We ran PET-OMat-S (machine-learned potential) on Ga<sub>7</sub>P<sub>2</sub>As<sub>2</sub>Sb<sub>3</sub> (R3m, no. 160) and found that its elastic stiffness constant C<sub>44</sub> is 29.87 GPa, its ν<sub>VRH</sub> is 0.245, its empirical Vickers hardness estimate is 4.986 GPa, its v<sub>L</sub> (polycrystal) is 4.449 km s⁻¹, its transverse elastic wave velocity in the polycrystal is 2.584 km s⁻¹ and its Debye temperature (elastic) is 289.9 K.

When Sr<sub>4</sub>GeTeI<sub>2</sub> (P2/m, no. 10) is calculated with AM05, the calculated smallest direct gap is 0.165 eV.

We ran HSE12 on Fr<sub>2</sub>RbBiH<sub>2</sub>F<sub>4</sub> (I4/mmm, no. 139) and found that its hole effective mass (harmonic mean over directions) is 0.844 m0 and its maximum phonon frequency at Γ (simulation cell) is 1254 cm⁻¹.

When ordered NbZr<sub>0.5</sub>Ti<sub>0.5</sub>N<sub>2</sub> (P3m1, no. 156) is calculated with DFT (PBEsol), the density of states N(E) averaged over approximately E<sub>F</sub> ± 0.2 eV is 0.363 states/eV per atom, the Hill-averaged shear modulus G<sub>H</sub> is 161.1 GPa, the modulus of elasticity (Hill average) is 411.0 GPa, the elastic stiffness constant C<sub>11</sub> is 551.5 GPa, the elastic stiffness constant C<sub>12</sub> is 182.2 GPa and the elastic stiffness constant C<sub>13</sub> is 169.5 GPa.